[r2SCAN + T-matrix and Boltzmann transport] GaInZnO4 (R3m, no. 160), arsenic substitutional on gallium (As_{Ga}), ordered model, charge +2, no free-carrier scattering, 1e20 defects/cm³, averaged over directions (remark: this method missed its lab check on dopants that give free carriers; the defect's scattering is probably a little low; the real, disordered material conducts heat much less well): phonon thermal conductivity kph at 300 K for a Casimir length of 20 nm = 5.18 W/m·K, phonon thermal conductivity kph at 300 K for a Casimir length of 100 nm = 9.18 W/m·K, phonon thermal conductivity kph at 300 K for a Casimir length of 1000 nm = 15.7 W/m·K
[r2SCAN on HSE06 geometries] α-quartz SiO2 (P3221, no. 154), tin-fluorine pair (Sn_{Si}–F_{i}), charge 0, spin 1/2, about C1 symmetry, nucleus: O with 1 Si at 1.68 Å and 1 Sn at 2.07 Å, with the most spin (remark: HSE06, which gave the structure, may spread the hole too far): ¹⁷O nuclear quadrupole coupling e²Qq/h = -9.55 MHz, spin-up minus spin-down electron count in the atom's Voronoi cell = 0.676 electrons
[DFT (r2SCAN)] (33-67)[1-100] symmetric tilt grain boundary in hcp Ru (remark: not checked against measurements): work of separation, W_sep = 5.11 J/m^2
[HSE06 ΔSCF on r2SCAN+rVV10 geometries] amorphous HfO2 with 6.7 OH per nm², C atom (bonded to H, 2 C and Mg; one of 6 alike) of intact adsorbed MgCp2, coverage 0.84 per nm² (remark: its lab check passed, but had no case like this; one small patch, and a learned potential made the glass; partly dissociated, with a bond stretched by over 18%): C 1s binding energy (referenced to the vacuum level of the adsorbate-free surface, calibrated to one measured line) = 288.06 eV